Q: What does PBEsol ΔSCF on r2SCAN geometries give for Mg_Al in rhombohedral perovskite LaAlO3 (charge -1, atom: O with 1 Al at 1.84 Å, 1 Mg at 2.00 Å and 4 La at 2.46 to 2.88 Å, 2.0 Å from the defect) (remark: such values missed their lab check)?
A: The O 1s core-level binding energy shift from the defect-free crystal is -0.49 eV.

Task: estimate the DFT-HSE06 result for Cr_i in β-MoSi2 (using elemental reference phases for the atomic chemical potentials) (remark: an unsure finite-size correction; a lower state may be missing; a hybrid suits this metal reservoir poorly; not checked against measurements).
Answer: defect formation energy E^f for a mid-gap Fermi level 6.65 eV, equilibrium charge state for a mid-gap Fermi level -2 e, E_f(q = +1, EF = E_VBM) 6.68 eV, E_f(q = 0, EF = E_VBM) 6.77 eV and E_f(q = -2, EF = E_VBM) 7.19 eV

Q: What does harmonic transition-state theory on r2SCAN+rVV10//rev-vdW-DF2 give for the reaction Mo((CH3)3CN)2(N(CH3)2)2(NH2)* + H* → Mo((CH3)3CN)2(N(CH3)2)(NH2)* + HN(CH3)2* on Mo/N-terminated β-Mo2N(001) (remark: the same calculation in rev-vdW-DF2 missed its lab check on barriers)?
A: The log10 of the forward reaction rate per site in s⁻¹ at unit coverages and 200 °C is -1.2, the log10 of the forward reaction rate per site in s⁻¹ at unit coverages and 300 °C is 1.4, the log10 of the forward reaction rate per site in s⁻¹ at unit coverages and 400 °C is 3.2 and the log10 of the backward rate constant in site⁻¹ s⁻¹ at 300 °C and unit coverages is -13.7.

Task: estimate the transition-state theory on r2SCAN-D4//PBE0-D3(BJ) result for the gas-phase reaction In(iPr)Cl2 → InHCl2 + propene (remark: not checked against measurements).
Answer: log10 k_uni (s⁻¹) in the high-pressure limit at 200 °C -9.1, log10 k_uni (s⁻¹) in the high-pressure limit at 300 °C -5.2 and log10 k_uni (s⁻¹) in the high-pressure limit at 400 °C -2.4

Task: estimate the ωB97M-V without VV10//ωB97X-D3(BJ) result for gaseous CH2SH (name: sulfanylmethyl radical) (remark: not checked against measurements).
Answer: electronic contribution to the mean static polarizability 5.49 Å^3

Task: estimate the DD-r2SCAN result for the N_P–H_i center in zincblende InP (space group F-43m, #216) (energetically preferred configuration in each charge state).
Answer: defect relaxation volume in charge state +1 at EF = E_VBM -4.8 Å^3, relaxation volume ΔV_rel of the +1 charge state, Fermi energy at the conduction band edge 9.2 Å^3, sensitivity of the defect formation energy to biaxial tensile strain in the (001) plane, charge state +1, electron chemical potential at the VBM 19 meV/%, minimum ∂E_form/∂ε over orientations, uniaxial tension along [110] with lateral relaxation, charge state +1, Fermi level at Ev -18 meV/% and formation energy change per unit tensile strain under [110] uniaxial stress, highest value over orientations, q = +1, EF at the valence band maximum 37 meV/%

Task: estimate the PBEsol ΔSCF on r2SCAN+rVV10 geometries result for a surface Ir atom (bonded to 9 Ir, and to O of the adsorbate; 1.2 Å below the adsorbate-free surface's top heavy atom) beside intact adsorbed H2O on O-covered Ir(111) (0.25 ML, fcc sites, 2×2) (surface coverage 0.98 nm⁻²).
Answer: Ir 4f7/2 core-level binding energy relative to EF (calibrated against one experimental peak) 60.47 eV and Ir 4f7/2 chemical shift referenced to the substrate's own Ir 4f7/2 line -0.34 eV

Task: estimate the r2SCAN + a Boltzmann size-effect model result for ScOs2 (space group P63/mmc) ((0001) top surface, current in that plane and perpendicular to [11-20], single crystal with fully diffuse surfaces) (remark: not checked against measurements; its bulk resistivity comes from a calculation that missed its lab check; the mean free path is too short for Boltzmann transport to be reliable).
Answer: 295 K resistivity of a 5 nm-thick film 119 micro-ohm cm, 295 K resistivity of a 10 nm-thick film 112 micro-ohm cm and 295 K resistivity of a 20 nm-thick film 108 micro-ohm cm